Relaxed structures from a DFT study of Pt on Si's site in SiC (F-43m)

They can include metastable forms and reference structures, such as a clean host or a free molecule. Learned potentials proposed many of the starting structures, and made any amorphous part.

A periodic cell (C108PtSi107, charge -1, net moment 3 μB), relaxed in HSE06:
216
Lattice="0 13.0701 0 -13.0701 0 0 0 0 13.0701" pbc="T T T"
Si -8.714 0 0
Si -4.355 0.012 0.012
Si 0.001 0.002 0.002
Si -10.892 2.18 0.001
Si -6.535 2.179 0
Si -2.176 2.179 0.002
Si -8.715 4.357 0.001
Si -4.357 4.357 0.001
Si 0.001 4.356 0.001
Si -10.892 6.534 0.001
Si -6.537 6.534 0.002
Si -2.179 6.534 0
Si -8.714 8.711 0.002
Si -4.359 8.701 0.012
Si 0.001 8.714 0
Si -10.892 10.892 0.001
Si -6.547 10.89 0.012
Si -2.167 10.894 0.012
C -11.979 1.092 1.092
C -7.626 1.09 1.091
C -3.267 1.109 1.109
C -9.803 3.268 1.091
C -5.448 3.27 1.092
C -1.086 3.27 1.092
C -11.981 5.445 1.091
C -7.627 5.443 1.092
C -3.266 5.443 1.092
C -9.805 7.621 1.092
C -5.447 7.604 1.109
C -1.088 7.623 1.091
C -11.978 9.801 1.092
C -7.644 9.802 1.109
C -3.265 9.8 1.095
C -9.805 11.982 1.092
C -5.448 11.983 1.095
C -1.069 11.981 1.109
Si -10.892 0.001 2.18
Si -6.535 0 2.179
Si -2.176 0.002 2.179
Si -8.714 2.178 2.178
Si -4.356 2.186 2.186
Si 0.001 2.179 2.179
Si -10.892 4.357 2.179
Si -6.536 4.357 2.18
Si -2.177 4.356 2.18
Si -8.714 6.534 2.179
Si -4.358 6.527 2.186
Si 0 6.535 2.179
Si -10.892 8.712 2.18
Si -6.537 8.711 2.179
Si -2.179 8.714 2.179
Si -13.062 10.893 2.186
Si -8.721 10.891 2.186
Si -4.357 10.892 2.175
C -9.803 1.091 3.268
C -5.448 1.092 3.27
C -1.086 1.092 3.27
C -11.98 3.268 3.268
C -7.626 3.268 3.268
C -3.266 3.273 3.273
C -9.803 5.445 3.268
C -5.447 5.441 3.273
C -1.088 5.445 3.268
C -11.981 7.622 3.268
C -7.627 7.621 3.27
C -3.266 7.621 3.27
C -9.808 9.801 3.273
C -5.447 9.802 3.268
C -1.086 9.801 3.27
C -11.976 11.982 3.273
C -7.627 11.982 3.27
C -3.267 11.982 3.268
Si -8.715 0.001 4.357
Si -4.357 0 4.357
Si 0.001 0.001 4.356
Si -10.892 2.179 4.357
Si -6.536 2.18 4.357
Si -2.177 2.18 4.356
Si -8.714 4.357 4.357
Si -4.357 4.357 4.357
Si 0 4.357 4.357
Si -10.892 6.534 4.357
Si -6.536 6.534 4.356
Si -2.177 6.534 4.357
Si -8.715 8.712 4.356
Si -4.357 8.713 4.357
Si 0.001 8.712 4.357
Si -10.892 10.892 4.357
Si -6.536 10.892 4.357
Si -2.178 10.892 4.357
C -11.981 1.091 5.446
C -7.627 1.092 5.444
C -3.266 1.092 5.443
C -9.803 3.268 5.445
C -5.447 3.273 5.441
C -1.088 3.268 5.446
C -11.98 5.445 5.445
C -7.626 5.445 5.446
C -3.266 5.441 5.441
C -9.803 7.622 5.446
C -5.448 7.621 5.443
C -1.086 7.621 5.443
C -11.976 9.801 5.441
C -7.627 9.801 5.443
C -3.267 9.802 5.446
C -9.808 11.982 5.441
C -5.447 11.981 5.446
C -1.086 11.982 5.443
Si -10.892 0.001 6.534
Si -6.537 0.002 6.535
Si -2.179 -0.001 6.534
Si -8.714 2.179 6.535
Si -4.358 2.186 6.527
Si 0 2.178 6.535
Si -10.892 4.357 6.535
Si -6.536 4.356 6.534
Si -2.177 4.357 6.534
Si -8.714 6.535 6.535
Si -4.356 6.527 6.527
Si 0.001 6.534 6.535
Si -10.892 8.712 6.534
Si -6.535 8.714 6.534
Si -2.176 8.711 6.535
Si -13.062 10.891 6.527
Si -8.721 10.893 6.527
Si -4.357 10.892 6.538
C -9.805 1.092 7.621
C -5.447 1.109 7.604
C -1.088 1.09 7.623
C -11.981 3.268 7.623
C -7.627 3.27 7.621
C -3.266 3.27 7.621
C -9.803 5.445 7.623
C -5.448 5.443 7.621
C -1.086 5.443 7.621
C -11.979 7.621 7.621
C -7.626 7.623 7.623
C -3.267 7.604 7.604
C -9.805 9.801 7.621
C -5.448 9.8 7.619
C -1.069 9.802 7.604
C -11.978 11.982 7.621
C -7.644 11.981 7.604
C -3.265 11.983 7.619
Si -8.714 0.002 8.711
Si -4.359 0.012 8.702
Si 0.001 -0.001 8.714
Si -10.892 2.18 8.712
Si -6.537 2.179 8.711
Si -2.179 2.179 8.714
Si -8.715 4.356 8.712
Si -4.357 4.357 8.713
Si 0.001 4.357 8.712
Si -10.892 6.534 8.712
Si -6.535 6.534 8.714
Si -2.176 6.534 8.711
Si -8.714 8.714 8.714
Si -4.355 8.701 8.702
Si 0.001 8.711 8.711
Si -10.892 10.892 8.713
Si -6.547 10.894 8.702
Si -2.167 10.89 8.702
C -3.159 9.694 9.694
C -5.555 12.09 9.694
C -11.978 1.092 9.801
C -7.644 1.109 9.802
C -3.265 1.094 9.8
C -9.808 3.273 9.801
C -5.447 3.268 9.802
C -1.086 3.27 9.801
C -11.976 5.441 9.801
C -7.627 5.443 9.801
C -3.267 5.446 9.802
C -9.805 7.621 9.801
C -5.448 7.619 9.8
C -1.069 7.604 9.802
C -11.981 9.802 9.802
C -7.63 9.8 9.8
C -9.803 11.982 9.802
C -1.084 11.983 9.8
Si -10.892 0 10.892
Si -6.547 0.012 10.89
Si -2.167 0.012 10.894
Si -13.062 2.186 10.893
Si -8.721 2.186 10.891
Si -4.357 2.175 10.892
Si -10.892 4.357 10.892
Si -6.536 4.357 10.892
Si -2.178 4.357 10.892
Si -13.062 6.527 10.891
Si -8.721 6.527 10.893
Si -4.357 6.538 10.892
Si -10.892 8.713 10.892
Si -6.547 8.701 10.894
Si -2.167 8.701 10.89
Si -8.71 10.892 10.892
Pt -4.357 10.892 10.892
Si -0.003 10.892 10.892
C -9.805 1.092 11.983
C -5.448 1.095 11.983
C -1.069 1.109 11.982
C -11.976 3.273 11.982
C -7.627 3.27 11.983
C -3.267 3.268 11.982
C -9.808 5.441 11.982
C -5.447 5.446 11.982
C -1.086 5.443 11.983
C -11.978 7.621 11.983
C -7.644 7.604 11.982
C -3.265 7.619 11.983
C -9.803 9.802 11.982
C -1.084 9.8 11.983
C -11.981 11.981 11.982
C -7.63 11.983 11.983
C -5.555 9.694 12.09
C -3.159 12.09 12.09

A periodic cell (C108PtSi107, net moment 2 μB), relaxed in HSE06:
216
Lattice="0 13.0701 0 -13.0701 0 0 0 0 13.0701" pbc="T T T"
Si -8.723 0 0
Si -4.347 0 0
Pt 0 0 0
Si -6.535 2.176 0
Si -2.179 2.203 0.004
Si -8.708 4.362 0
Si -4.363 4.362 0
Si 0 4.364 0
Si -10.889 6.535 0
Si -6.535 6.535 0
Si -2.182 6.535 0
Si -8.708 8.708 0
Si -4.363 8.708 0
Si 0 8.706 0
Si -10.891 10.867 0.004
Si -6.535 10.894 0
C -7.628 1.088 1.088
C -3.253 1.088 1.088
C -9.793 3.28 1.093
C -5.445 3.265 1.089
C -1.091 3.284 1.096
C -11.979 5.448 1.091
C -7.62 5.447 1.09
C -3.273 5.449 1.09
C -9.798 7.621 1.09
C -5.45 7.623 1.09
C -1.091 7.622 1.091
C -11.979 9.786 1.096
C -7.625 9.805 1.089
C -3.277 9.791 1.093
C -9.817 11.982 1.088
C -5.442 11.982 1.088
C -11.93 1.201 1.201
C -1.141 11.87 1.201
Si -6.535 0 2.176
Si -2.179 0.004 2.203
Si -8.712 2.18 2.18
Si -4.353 2.178 2.178
Si -0.017 2.216 2.216
Si -10.892 4.362 2.184
Si -6.534 4.356 2.179
Si -2.184 4.366 2.183
Si -8.71 6.534 2.18
Si -4.361 6.536 2.18
Si 0 6.535 2.181
Si -10.887 8.704 2.182
Si -6.537 8.714 2.179
Si -2.179 8.708 2.184
Si -13.054 10.854 2.216
Si -8.718 10.892 2.178
Si -4.358 10.891 2.18
Si -10.891 13.066 2.203
C -9.793 1.093 3.28
C -5.445 1.089 3.265
C -1.091 1.096 3.284
C -11.981 3.293 3.293
C -7.623 3.268 3.268
C -3.269 3.269 3.269
C -9.798 5.448 3.27
C -5.447 5.446 3.268
C -1.092 5.451 3.272
C -11.978 7.62 3.272
C -7.623 7.625 3.268
C -3.272 7.622 3.27
C -9.802 9.801 3.269
C -5.448 9.802 3.268
C -1.09 9.777 3.293
C -11.979 11.974 3.284
C -7.625 11.981 3.265
C -3.277 11.977 3.28
Si -8.708 0 4.362
Si -4.363 0 4.362
Si 0 0 4.364
Si -10.892 2.184 4.362
Si -6.534 2.179 4.356
Si -2.184 2.183 4.366
Si -8.711 4.357 4.357
Si -4.359 4.358 4.358
Si -0.002 4.371 4.371
Si -10.888 6.534 4.36
Si -6.535 6.535 4.357
Si -2.182 6.536 4.36
Si -13.068 8.7 4.371
Si -8.711 8.713 4.358
Si -4.359 8.713 4.357
Si -10.887 10.888 4.366
Si -6.537 10.891 4.356
Si -2.179 10.886 4.362
C -11.979 1.091 5.448
C -7.62 1.09 5.447
C -3.273 1.09 5.449
C -9.798 3.27 5.448
C -5.447 3.268 5.446
C -7.623 5.446 5.446
C -3.271 5.446 5.446
C -9.799 7.624 5.446
C -5.447 7.624 5.446
C -7.623 9.802 5.446
C -3.272 9.8 5.448
C -9.798 11.98 5.449
C -5.45 11.98 5.447
C -1.091 11.98 5.448
C -1.092 3.272 5.451
C -11.979 5.452 5.452
C -1.091 7.618 5.452
C -11.978 9.798 5.451
Si -10.889 0 6.535
Si -6.535 0 6.535
Si -2.182 0 6.535
Si -8.71 2.18 6.534
Si -4.361 2.18 6.536
Si 0 2.181 6.535
Si -10.888 4.36 6.534
Si -6.535 4.357 6.535
Si -2.182 4.36 6.536
Si -8.711 6.535 6.535
Si -4.359 6.535 6.535
Si 0 6.535 6.535
Si -10.888 8.71 6.536
Si -6.535 8.713 6.535
Si -2.182 8.71 6.534
Si -8.71 10.891 6.536
Si -4.361 10.891 6.534
Si 0 10.889 6.535
C -9.798 1.09 7.621
C -5.45 1.09 7.623
C -1.091 1.091 7.622
C -11.978 3.272 7.62
C -7.623 3.268 7.624
C -3.272 3.27 7.622
C -9.799 5.446 7.624
C -5.447 5.446 7.624
C -1.091 5.452 7.618
C -11.979 7.618 7.618
C -7.623 7.624 7.624
C -3.271 7.624 7.624
C -9.798 9.8 7.622
C -5.447 9.802 7.624
C -1.092 9.798 7.62
C -11.979 11.979 7.622
C -7.62 11.98 7.623
C -3.273 11.98 7.621
Si -8.708 0 8.708
Si -4.363 0 8.708
Si 0 0 8.706
Si -10.887 2.183 8.704
Si -6.537 2.179 8.714
Si -2.179 2.184 8.708
Si -13.068 4.371 8.7
Si -8.711 4.358 8.713
Si -4.359 4.357 8.713
Si -10.888 6.536 8.71
Si -6.535 6.535 8.713
Si -2.182 6.534 8.71
Si -8.711 8.713 8.713
Si -4.359 8.713 8.713
Si -0.002 8.7 8.7
Si -10.892 10.886 8.708
Si -6.534 10.891 8.714
Si -2.184 10.888 8.704
C -11.979 1.096 9.786
C -7.625 1.089 9.805
C -3.277 1.093 9.791
C -9.802 3.269 9.801
C -5.448 3.268 9.802
C -1.09 3.293 9.777
C -7.623 5.446 9.802
C -3.272 5.448 9.8
C -11.978 5.451 9.798
C -9.798 7.622 9.8
C -5.447 7.624 9.802
C -1.092 7.62 9.798
C -11.981 9.777 9.777
C -7.623 9.802 9.802
C -3.269 9.801 9.801
C -9.793 11.977 9.79
C -5.445 11.981 9.805
C -1.091 11.974 9.786
Si -10.891 0.004 10.867
Si -6.535 0 10.894
Si -13.054 2.216 10.854
Si -8.718 2.178 10.892
Si -4.358 2.18 10.891
Si -10.887 4.366 10.888
Si -6.537 4.356 10.891
Si -2.179 4.362 10.886
Si -8.71 6.536 10.89
Si -4.361 6.534 10.89
Si 0 6.535 10.889
Si -10.892 8.708 10.886
Si -6.534 8.714 10.891
Si -2.184 8.704 10.888
Si -8.712 10.891 10.891
Si -4.353 10.892 10.892
Si -0.017 10.854 10.854
Si -2.179 13.066 10.867
C -1.141 1.2 11.87
C -11.93 11.869 11.869
C -9.817 1.088 11.982
C -5.442 1.088 11.982
C -11.979 3.284 11.974
C -7.625 3.265 11.981
C -3.277 3.28 11.977
C -9.798 5.449 11.98
C -5.45 5.447 11.98
C -1.091 5.448 11.979
C -11.979 7.622 11.979
C -7.62 7.623 11.98
C -3.273 7.621 11.98
C -9.793 9.791 11.977
C -5.445 9.805 11.981
C -1.091 9.786 11.974
C -7.628 11.982 11.982
C -3.253 11.982 11.982
Si -10.891 2.203 13.066
Si -2.179 10.867 13.066

A periodic cell (C108PtSi107, charge +1, net moment 1 μB), relaxed in HSE06:
216
Lattice="0 13.0701 0 -13.0701 0 0 0 0 13.0701" pbc="T T T"
Si -8.713 0 0
Si -4.358 0 0
Pt 0 0 0
Si -6.535 2.179 0
Si -2.205 2.228 0.024
Si -4.369 4.368 0.003
Si 0 4.374 0
Si -10.887 6.535 0
Si -6.535 6.535 0
Si -2.184 6.535 0
Si -8.702 8.703 0.003
Si 0 8.696 0
Si -10.866 10.842 0.024
Si -6.535 10.891 0
C -7.626 1.089 1.089
C -3.265 1.093 1.088
C -11.926 1.206 1.144
C -9.788 3.285 1.092
C -5.448 3.267 1.09
C -1.096 3.295 1.096
C -7.619 5.448 1.091
C -11.979 5.45 1.091
C -3.275 5.451 1.091
C -9.796 7.619 1.091
C -5.452 7.622 1.091
C -1.092 7.62 1.091
C -11.975 9.775 1.096
C -7.623 9.803 1.09
C -3.283 9.785 1.092
C -1.144 11.864 1.144
C -9.806 11.977 1.088
C -5.444 11.982 1.089
Si -6.535 0 2.179
Si -2.194 0.013 2.193
Si -8.708 2.183 2.178
Si -4.362 2.183 2.183
Si -0.024 2.228 2.205
Si -10.888 4.366 2.182
Si -6.535 4.358 2.181
Si -2.189 4.375 2.188
Si -8.708 6.533 2.182
Si -4.363 6.537 2.182
Si 0 6.535 2.184
Si -10.882 8.695 2.188
Si -6.536 8.713 2.181
Si -2.182 8.704 2.182
Si -13.046 10.842 2.205
Si -8.709 10.888 2.183
Si -4.362 10.887 2.178
Si -10.877 13.057 2.193
C -9.801 1.096 3.27
C -5.446 1.089 3.268
C -1.088 1.093 3.265
C -11.978 3.285 3.282
C -7.624 3.267 3.269
C -3.269 3.27 3.269
C -9.799 5.447 3.271
C -5.448 5.446 3.27
C -1.092 5.452 3.275
C -11.979 7.619 3.274
C -7.623 7.624 3.27
C -3.272 7.623 3.271
C -9.801 9.8 3.269
C -5.447 9.803 3.269
C -1.093 9.785 3.282
C -11.983 11.977 3.265
C -7.624 11.981 3.268
C -3.27 11.975 3.269
Si -4.361 0.002 4.36
Si 0 0 4.358
Si -10.893 2.183 4.362
Si -6.535 2.179 4.358
Si -2.184 2.183 4.362
Si -8.711 4.357 4.359
Si -4.36 4.358 4.36
Si -0.004 4.368 4.369
Si -10.888 6.533 4.362
Si -6.535 6.535 4.359
Si -2.182 6.537 4.362
Si -13.067 8.703 4.369
Si -8.711 8.712 4.36
Si -4.359 8.713 4.359
Si -10.887 10.888 4.362
Si -6.536 10.891 4.358
Si -2.178 10.887 4.362
Si -8.71 13.069 4.36
C -11.982 1.089 5.444
C -7.624 1.089 5.446
C -3.268 1.089 5.446
C -9.801 3.267 5.447
C -5.447 3.267 5.447
C -1.09 3.267 5.447
C -7.624 5.446 5.447
C -3.27 5.446 5.447
C -9.801 7.624 5.447
C -5.447 7.625 5.447
C -11.98 9.803 5.447
C -7.624 9.803 5.447
C -3.269 9.803 5.447
C -9.803 11.981 5.446
C -5.446 11.981 5.446
C -1.089 11.982 5.444
C -11.98 5.448 5.451
C -1.091 7.622 5.451
Si -10.892 0 6.535
Si -6.535 0 6.535
Si -2.179 0 6.535
Si -8.712 2.179 6.535
Si -4.359 2.179 6.535
Si 0 2.179 6.535
Si -10.889 4.358 6.536
Si -6.535 4.357 6.535
Si -2.181 4.357 6.535
Si -8.711 6.535 6.535
Si -4.359 6.535 6.535
Si 0 6.535 6.535
Si -10.889 8.713 6.535
Si -6.535 8.713 6.535
Si -2.181 8.713 6.536
Si -8.712 10.891 6.535
Si -4.359 10.891 6.535
Si 0 10.891 6.535
C -9.803 1.089 7.624
C -5.446 1.089 7.624
C -1.089 1.089 7.626
C -11.98 3.267 7.623
C -7.624 3.267 7.624
C -3.269 3.267 7.623
C -9.801 5.446 7.623
C -5.447 5.446 7.624
C -1.091 5.448 7.619
C -11.98 7.622 7.619
C -7.624 7.625 7.624
C -3.27 7.624 7.623
C -9.801 9.803 7.623
C -5.447 9.803 7.624
C -1.091 9.803 7.623
C -11.982 11.982 7.626
C -7.624 11.981 7.624
C -3.268 11.981 7.624
Si -8.71 0.002 8.71
Si 0 0 8.712
Si -10.887 2.183 8.708
Si -6.535 2.179 8.712
Si -2.178 2.183 8.708
Si -13.067 4.368 8.702
Si -8.711 4.358 8.71
Si -4.359 4.357 8.711
Si -10.889 6.537 8.708
Si -6.535 6.535 8.711
Si -2.182 6.533 8.708
Si -8.711 8.713 8.711
Si -4.36 8.712 8.71
Si -0.004 8.703 8.702
Si -10.893 10.888 8.708
Si -6.535 10.891 8.712
Si -2.184 10.888 8.708
Si -4.361 13.068 8.71
C -11.983 1.093 9.805
C -7.624 1.089 9.802
C -3.27 1.095 9.801
C -9.801 3.27 9.801
C -5.447 3.267 9.801
C -1.093 3.285 9.788
C -7.623 5.446 9.801
C -3.271 5.447 9.799
C -11.979 5.452 9.796
C -9.799 7.623 9.799
C -5.448 7.624 9.801
C -1.092 7.619 9.796
C -11.978 9.785 9.788
C -7.624 9.803 9.801
C -3.269 9.8 9.801
C -9.801 11.975 9.801
C -5.446 11.981 9.802
C -1.088 11.977 9.805
Si -10.877 0.014 10.877
Si -6.535 0 10.891
Si -13.046 2.228 10.866
Si -8.709 2.183 10.887
Si -4.362 2.183 10.893
Si -10.882 4.375 10.882
Si -6.536 4.358 10.889
Si -2.182 4.366 10.888
Si -8.708 6.537 10.888
Si -4.363 6.533 10.888
Si 0 6.535 10.886
Si -10.889 8.704 10.888
Si -6.535 8.713 10.889
Si -2.189 8.695 10.882
Si -0.025 10.842 10.866
Si -8.708 10.888 10.892
Si -4.362 10.888 10.887
Si -2.193 13.056 10.877
C -1.144 1.205 11.926
C -11.927 11.865 11.927
C -9.806 1.093 11.983
C -5.444 1.089 11.981
C -11.975 3.295 11.974
C -7.623 3.268 11.98
C -3.282 3.285 11.978
C -5.451 5.448 11.979
C -9.796 5.452 11.979
C -1.092 5.45 11.979
C -11.979 7.62 11.979
C -7.619 7.622 11.979
C -3.275 7.619 11.979
C -9.788 9.785 11.978
C -5.448 9.803 11.98
C -1.096 9.775 11.974
C -7.626 11.982 11.981
C -3.265 11.977 11.983
Si -10.866 2.228 13.046
Si -2.205 10.842 13.046
Si -8.702 4.368 13.067
Si -4.369 8.703 13.067

A periodic cell (C108PtSi107, charge +2), relaxed in HSE06:
216
Lattice="0 13.0701 0 -13.0701 0 0 0 0 13.0701" pbc="T T T"
Si -6.496 2.144 0.039
Si -10.931 2.213 0.039
Si -2.178 2.178 0.003
Si -8.748 4.396 0.039
Si -4.347 4.359 0.002
Si -0.014 4.367 0.01
Si -10.902 6.549 0.01
Si -6.533 6.544 0.002
Si -2.179 6.538 0.003
Si -8.713 8.713 0.003
Si -4.353 8.712 0.003
Si -0.003 8.714 0.003
Si -10.894 10.882 0.002
Si -6.525 10.877 0.01
Si -2.177 10.888 0.003
Si -8.679 13.031 0.039
Si -4.342 13.06 0.01
Si -0.009 13.068 0.002
C -11.988 1.083 1.096
C -7.621 1.086 1.098
C -3.265 1.089 1.092
C -9.806 3.271 1.098
C -5.439 3.273 1.096
C -1.092 3.268 1.092
C -11.983 5.448 1.091
C -3.267 5.447 1.09
C -7.619 5.453 1.096
C -9.803 7.627 1.092
C -5.445 7.624 1.09
C -1.09 7.625 1.09
C -11.982 9.802 1.09
C -7.624 9.8 1.092
C -3.267 9.802 1.09
C -9.808 11.974 1.096
C -5.444 11.979 1.091
C -1.089 11.98 1.09
Si -8.713 2.178 2.19
Si -4.347 2.173 2.188
Si -0.01 2.183 2.188
Si -10.902 4.367 2.193
Si -6.533 4.359 2.188
Si -2.179 4.36 2.182
Si -8.719 6.545 2.188
Si -4.355 6.537 2.18
Si -0.004 6.539 2.182
Si -10.895 8.714 2.182
Si -6.532 8.712 2.182
Si -2.178 8.713 2.181
Si -8.708 10.882 2.188
Si -4.353 10.888 2.182
Si -0.002 10.89 2.18
Si -10.894 13.068 2.188
Si -6.525 13.06 2.193
Si -2.177 13.067 2.182
C -9.803 1.089 3.268
C -5.444 1.089 3.27
C -1.09 1.088 3.269
C -11.983 3.268 3.27
C -7.624 3.268 3.268
C -3.266 3.269 3.269
C -9.803 5.448 3.27
C -5.445 5.447 3.268
C -1.09 5.447 3.268
C -11.982 7.625 3.268
C -7.623 7.625 3.269
C -3.267 7.624 3.268
C -9.804 9.801 3.269
C -5.445 9.802 3.268
C -1.089 9.802 3.268
C -11.982 11.98 3.268
C -7.624 11.979 3.27
C -3.267 11.98 3.268
Si -10.895 2.178 4.357
Si -6.532 2.178 4.357
Si -2.178 2.178 4.357
Si -8.713 4.36 4.357
Si -4.353 4.36 4.356
Si -0.003 4.36 4.358
Si -10.895 6.538 4.358
Si -6.532 6.538 4.356
Si -2.178 6.537 4.357
Si -8.713 8.713 4.357
Si -4.355 8.713 4.357
Si -0.002 8.713 4.357
Si -10.895 10.888 4.356
Si -6.532 10.888 4.358
Si -2.178 10.89 4.357
Si -8.713 13.067 4.357
Si -4.353 13.067 4.358
Si -0.003 13.067 4.356
C -11.983 1.089 5.443
C -7.624 1.089 5.445
C -3.266 1.088 5.445
C -9.803 3.268 5.445
C -5.444 3.268 5.443
C -1.09 3.269 5.445
C -11.982 5.447 5.446
C -7.624 5.448 5.443
C -3.267 5.447 5.445
C -9.804 7.625 5.445
C -5.445 7.625 5.445
C -1.089 7.624 5.446
C -11.982 9.802 5.445
C -7.623 9.801 5.445
C -3.267 9.802 5.446
C -9.803 11.979 5.443
C -5.445 11.98 5.446
C -1.09 11.98 5.445
Si -8.713 2.178 6.523
Si -4.347 2.183 6.526
Si -0.01 2.173 6.526
Si -10.894 4.359 6.526
Si -6.525 4.367 6.521
Si -2.177 4.36 6.532
Si -8.708 6.544 6.526
Si -4.353 6.539 6.531
Si -0.002 6.537 6.533
Si -10.895 8.712 6.532
Si -6.532 8.714 6.532
Si -2.178 8.713 6.533
Si -8.719 10.882 6.526
Si -4.355 10.89 6.533
Si -0.004 10.888 6.531
Si -10.902 13.06 6.521
Si -6.533 13.068 6.526
Si -2.179 13.067 6.532
C -9.806 1.086 7.615
C -5.439 1.083 7.617
C -1.092 1.089 7.622
C -11.988 3.273 7.617
C -7.621 3.271 7.615
C -3.265 3.268 7.622
C -5.444 5.448 7.622
C -1.089 5.447 7.623
C -9.808 5.453 7.617
C -11.982 7.624 7.623
C -7.624 7.627 7.622
C -3.267 7.625 7.623
C -9.803 9.8 7.622
C -5.445 9.802 7.623
C -1.09 9.802 7.623
C -11.983 11.979 7.622
C -7.619 11.974 7.617
C -3.267 11.98 7.623
Si -10.931 2.144 8.674
Si -6.496 2.213 8.674
Si -2.178 2.178 8.71
Si -8.679 4.396 8.674
Si -4.342 4.367 8.703
Si -0.009 4.359 8.711
Si -10.894 6.544 8.711
Si -6.525 6.549 8.703
Si -2.177 6.538 8.71
Si -8.713 8.713 8.71
Si -4.353 8.714 8.71
Si -0.003 8.712 8.71
Si -10.902 10.877 8.703
Si -6.533 10.882 8.711
Si -2.179 10.888 8.71
Si -8.748 13.031 8.674
Si -4.347 13.068 8.711
Si -0.014 13.06 8.703
C -7.564 1.029 9.743
C -9.862 3.327 9.743
C -11.99 1.086 9.799
C -3.267 1.089 9.802
C -5.437 3.271 9.799
C -1.09 3.268 9.802
C -3.265 5.448 9.802
C -11.988 5.453 9.797
C -7.621 5.455 9.799
C -9.803 7.625 9.802
C -5.444 7.627 9.802
C -1.09 7.625 9.801
C -11.983 9.8 9.802
C -7.624 9.802 9.802
C -3.266 9.801 9.801
C -9.806 11.972 9.799
C -5.439 11.974 9.797
C -1.092 11.979 9.802
Pt -8.713 2.178 10.892
Si -4.345 2.178 10.892
Si -0.012 2.178 10.892
Si -10.931 4.396 10.926
Si -6.496 4.396 10.857
Si -2.178 4.36 10.892
Si -8.713 6.547 10.892
Si -4.347 6.545 10.887
Si -0.01 6.544 10.897
Si -10.895 8.713 10.892
Si -6.532 8.713 10.892
Si -2.178 8.713 10.892
Si -8.713 10.88 10.892
Si -4.347 10.882 10.897
Si -0.01 10.882 10.887
Si -10.931 13.031 10.857
Si -6.496 13.031 10.926
Si -2.178 13.067 10.892
C -9.862 1.029 12.041
C -5.437 1.086 11.984
C -1.09 1.089 11.981
C -11.99 3.271 11.984
C -7.564 3.327 12.041
C -3.267 3.268 11.981
C -1.092 5.448 11.982
C -9.806 5.455 11.984
C -5.439 5.453 11.987
C -11.983 7.627 11.982
C -7.624 7.625 11.981
C -3.266 7.625 11.982
C -9.803 9.802 11.981
C -5.444 9.8 11.982
C -1.09 9.801 11.982
C -11.988 11.974 11.987
C -7.621 11.972 11.984
C -3.265 11.979 11.982
